Computed values

- CaFe2O4-type strontium scandate: r2SCAN meta-GGA frequency of the lowest Γ-point optical mode (negative values denote imaginary frequencies) 91.51 cm⁻¹
- Cu2Sb-type MnAlGe (space group P4/nmm), +1% biaxial strain in the (110) plane: r2SCAN meta-GGA frequency of the lowest Γ-point optical mode (negative values denote imaginary frequencies) 119.9 cm⁻¹